SCAN+rVV10 predicts that BaScCuSe3 (No. 11) (remark: doubtful: it includes the strain energy of another functional's geometry) has an enthalpy of formation of -1.69 eV/atom.